Q: What does LAK on r2SCAN geometries give for an O atom (bonded to 2 In and 2 Zn at 1.94 to 2.14 Å) in amorphous In-Ga-Zn oxide (In:Ga:Zn = 5:1:3) (defect-free, quenched sample 3) (remark: such values missed their lab check; a learned potential made the glass)?
A: The nuclear quadrupole coupling constant C_Q of ¹⁷O is 1.95 MHz.

Task: estimate the r2SCAN result for an O atom (bonded to 4 Zn; 3.37 Å from the defect) at an O vacancy holding one H (charge -1; as H on metal; the missing O was bonded to 1 In, 1 Ga and 1 Zn; nearest metals Zn at 1.8 Å, In at 1.8 Å, In at 2.8 Å, In at 2.9 Å and Ga at 3.1 Å) in amorphous phase of In-Ga-Zn-O with 4:2:3 cation stoichiometry (remark: such values missed their lab check; a learned potential made the glass; metals trap two of the electrons, and in HSE06 such forms are almost never as stable as charge +1).
Answer: nuclear quadrupole coupling constant C_Q of ¹⁷O -3.10 MHz and η_Q 0.48

Q: What does LAK on r2SCAN geometries give for an O atom (bonded to 2 In and 1 Ga; 2.79 Å from the defect) at an O vacancy holding two H (charge +2; as one H on metal and a hydroxyl; the missing O was bonded to 3 In and 1 Ga; nearest metals In at 2.2 Å, In at 2.2 Å, In at 2.3 Å, Ga at 2.4 Å and In at 3.1 Å) in amorphous phase of In-Ga-Zn-O with 4:1:1 cation stoichiometry (remark: such values missed their lab check; a learned potential made the glass)?
A: The nuclear quadrupole coupling constant C_Q of ¹⁷O is 4.50 MHz.

Task: estimate the r2SCAN result for an O atom (bonded to 3 Ga; 3.43 Å from the defect) at interstitial H (charge -1; as H on metal; nearest metals Ga at 1.6 Å, Ga at 2.6 Å, Ga at 3.1 Å, Ga at 3.2 Å and Ga at 3.3 Å) in amorphous In-Ga oxide (In:Ga = 1:5) (remark: such values missed their lab check; a learned potential made the glass; usually not the lowest form at this charge).
Answer: nuclear quadrupole coupling constant C_Q of ¹⁷O -5.46 MHz and η_Q 0.72

Q: What does HSE06 on r2SCAN geometries give for an O atom (bonded to 1 In and 2 Ga; 3.36 Å from the defect) at interstitial H (charge +1; as a hydroxyl; nearest metals Ga at 2.4 Å, In at 2.7 Å, Ga at 3.3 Å, Zn at 3.5 Å and Ga at 3.7 Å) in low-density a-InGaZnO₄ model with ρ = 4.75 g·cm⁻³ (remark: such values missed their lab check; a learned potential made the glass)?
A: The nuclear quadrupole coupling constant C_Q of ¹⁷O is 6.11 MHz.

Task: estimate the r2SCAN result for an O atom (bonded to 3 Ga; 2.59 Å from the defect) at interstitial H (charge -1; as H on metal; nearest metals Ga at 1.6 Å, Ga at 2.5 Å, Ga at 2.6 Å, Ga at 2.8 Å and Ga at 3.7 Å) in Ga₂O₃ in the amorphous phase (remark: such values missed their lab check; a learned potential made the glass; usually not the lowest form at this charge; includes a lasting rearrangement of the glass).
Answer: nuclear quadrupole coupling constant C_Q of ¹⁷O 5.18 MHz and η_Q 0.57

Task: estimate the r2SCAN result for an O atom (bonded to 2 In and 2 Zn at 1.90 to 2.25 Å) in amorphous In-Ga-Zn oxide (In:Ga:Zn = 2:1:1) (defect-free, quenched sample 7) (remark: such values missed their lab check; a learned potential made the glass; the sign means little, as η is near 1).
Answer: nuclear quadrupole coupling constant C_Q of ¹⁷O 1.39 MHz and η_Q 0.97

Task: estimate the r2SCAN result for an O atom (bonded to 3 In; 3.03 Å from the defect) at interstitial H (charge +1; as a hydroxyl; nearest metals In at 2.7 Å, In at 2.7 Å, In at 2.7 Å, In at 2.8 Å and In at 2.9 Å) in In₂O₃ in the amorphous phase (remark: such values missed their lab check; a learned potential made the glass).
Answer: nuclear quadrupole coupling constant C_Q of ¹⁷O 4.53 MHz and η_Q 0.12

Q: What does HSE06 on r2SCAN geometries give for an O atom (bonded to 2 In and 1 Zn; 2.78 Å from the defect) at an O vacancy holding one H (charge +1; as H on metal; the missing O was bonded to 1 In, 1 Ga and 2 Zn; nearest metals Ga at 1.9 Å, Zn at 2.0 Å, In at 2.5 Å, Zn at 2.6 Å and Zn at 3.3 Å) in amorphous In-Ga-Zn oxide (In:Ga:Zn = 1:1:4) (remark: such values missed their lab check; a learned potential made the glass)?
A: The nuclear quadrupole coupling constant C_Q of ¹⁷O is 5.48 MHz.

Task: estimate the LAK on r2SCAN geometries result for an O atom (bonded to 2 In and 1 Ga at 1.86 to 2.11 Å) in amorphous phase of In-Ga-Zn-O with 3:1:2 cation stoichiometry (defect-free quenched configuration #1) (remark: such values missed their lab check; a learned potential made the glass).
Answer: nuclear quadrupole coupling constant C_Q of ¹⁷O 4.96 MHz

Q: What does HSE06 on r2SCAN geometries give for an O atom (bonded to 3 In and 1 Ga; 2.86 Å from the defect) at an O vacancy holding one H (charge +1; as H on metal; the missing O was bonded to 3 In; nearest metals In at 2.1 Å, In at 2.1 Å, In at 2.1 Å, Ga at 3.5 Å and In at 3.8 Å) in amorphous phase of In-Ga-Zn-O with 3:1:1 cation stoichiometry (remark: such values missed their lab check; a learned potential made the glass)?
A: The nuclear quadrupole coupling constant C_Q of ¹⁷O is -3.07 MHz.

Q: What does HSE06 on r2SCAN geometries give for an O atom (bonded to 1 Ga and 2 Zn; 4.00 Å from the defect) at an O vacancy holding one H (charge +1; as H on metal; the missing O was bonded to 4 Zn; nearest metals Zn at 1.8 Å, Zn at 2.0 Å, Zn at 2.5 Å, Zn at 3.0 Å and Ga at 3.0 Å) in a-GaZnO (Ga:Zn = 1:2) (remark: such values missed their lab check; a learned potential made the glass)?
A: The nuclear quadrupole coupling constant C_Q of ¹⁷O is 5.24 MHz.

Q: What does HSE06 on r2SCAN geometries give for an O atom (bonded to 2 In, 1 Ga and 1 Zn; to 2 In and 1 Ga without the defect; 3.23 Å from the defect) at interstitial H (charge -1; as a hydroxyl; nearest metals Zn at 2.4 Å, In at 2.7 Å, Ga at 2.7 Å, Zn at 2.7 Å and In at 2.8 Å) in amorphous phase of In-Ga-Zn-O with 1:3:2 cation stoichiometry (remark: such values missed their lab check; a learned potential made the glass; metals trap two of the electrons, and in HSE06 such forms are almost never as stable as charge +1; includes a lasting rearrangement of the glass)?
A: The nuclear quadrupole coupling constant C_Q of ¹⁷O is 3.71 MHz.

Task: estimate the r2SCAN result for an O atom (of a hydroxyl; neighbours In at 2.24 Å (which has 6 O), In at 2.40 Å (6 O), In at 2.44 Å (6 O); H at 0.967 Å; 0.97 Å from the defect) at an O vacancy holding two H (charge +2; as one H on metal and a hydroxyl; the missing O was bonded to 4 In; nearest metals In at 2.1 Å, In at 2.2 Å, In at 2.3 Å, In at 2.3 Å and In at 3.4 Å) in amorphous phase of In-Ga-Zn-O with 10:1:1 cation stoichiometry (remark: such values missed their lab check; a learned potential made the glass).
Answer: nuclear quadrupole coupling constant C_Q of ¹⁷O -6.50 MHz and η_Q 0.79

Q: What does LAK on r2SCAN geometries give for an O atom (bonded to 2 In and 1 Zn at 1.97 to 2.15 Å) in amorphous phase of In-Ga-Zn-O with 1:4:1 cation stoichiometry (defect-free quenched configuration #1) (remark: such values missed their lab check; a learned potential made the glass; the sign means little, as η is near 1)?
A: The nuclear quadrupole coupling constant C_Q of ¹⁷O is -3.70 MHz.

Task: estimate the r2SCAN with semicore states result for an O atom (bonded to 2 In and 1 Ga at 1.88 to 2.15 Å) in a-InGaO (In:Ga = 1:1) (defect-free quenched configuration #2) (remark: such values missed their lab check; a learned potential made the glass).
Answer: nuclear quadrupole coupling constant C_Q of ¹⁷O 5.33 MHz

Task: estimate the LAK on r2SCAN geometries result for an O atom (bonded to 1 In, 2 Ga and 1 Zn; 2.98 Å from the defect) at an O vacancy (charge +2; the missing O was bonded to 1 In, 1 Ga and 1 Zn; nearest metals Zn at 2.3 Å, Ga at 2.7 Å, In at 3.0 Å, In at 3.1 Å and Ga at 3.4 Å) in amorphous phase of In-Ga-Zn-O with 2:1:2 cation stoichiometry (remark: such values missed their lab check; a learned potential made the glass).
Answer: nuclear quadrupole coupling constant C_Q of ¹⁷O -2.99 MHz

Q: What does LAK on r2SCAN geometries give for an O atom (bonded to 4 Zn; 2.99 Å from the defect) at interstitial H (charge -1; as a hydroxyl; nearest metals Zn at 2.4 Å, In at 2.5 Å, Zn at 2.6 Å, In at 2.6 Å and Zn at 2.8 Å) in amorphous In-Zn oxide (In:Zn = 1:3) (remark: such values missed their lab check; a learned potential made the glass; metals trap two of the electrons, and in HSE06 such forms are almost never as stable as charge +1; includes a lasting rearrangement of the glass)?
A: The nuclear quadrupole coupling constant C_Q of ¹⁷O is 2.20 MHz.

Q: What does LAK on r2SCAN geometries give for an O atom (bonded to 1 Ga and 2 Zn; 3.25 Å from the defect) at an O vacancy holding one H (charge -1; as H on metal; the missing O was bonded to 2 Ga and 1 Zn; nearest metals Ga at 1.7 Å, Zn at 1.8 Å, Ga at 2.5 Å, Zn at 3.1 Å and Zn at 3.3 Å) in amorphous Ga-Zn oxide (Ga:Zn = 1:5) (remark: such values missed their lab check; a learned potential made the glass; metals trap two of the electrons, and in HSE06 such forms are almost never as stable as charge +1)?
A: The nuclear quadrupole coupling constant C_Q of ¹⁷O is 3.43 MHz.